[DFT-r2SCAN] amorphous InGaZnO₄ quenched at 3 K/ps, O atom (bonded to 2 In and 1 Ga; 2.89 Å from the defect) at an O vacancy holding two H (charge +2; as one H on metal and a hydroxyl; the missing O was bonded to 2 In and 1 Zn; nearest metals In at 2.1 Å, Zn at 2.1 Å, In at 2.2 Å, Ga at 2.9 Å and Zn at 3.4 Å) (remark: such values missed their lab check; a learned potential made the glass): nuclear quadrupole coupling constant C_Q of ¹⁷O = 4.98 MHz, electric-field-gradient (EFG) asymmetry η = 0.41